Calculated properties

C<sub>4</sub>Ti<sub>5</sub>W<sub>3</sub> (R3m), (0001) biaxial strain, ε<sub>∥</sub> = +1%, ε<sub>⊥</sub> = 0 by DFT (PBEsol) => electronic density of states near the Fermi level (within about 0.4 eV) 0.680 states/eV per atom, E(ε) − E(0) 3.723 meV per atom, avg. in-plane stress (+ = tension) 4.730 GPa
GePt<sub>4</sub>Si (Pmn2<sub>1</sub>) by AM05 => electronic density of states near the Fermi level (within about 0.4 eV) 0.208 states/eV per atom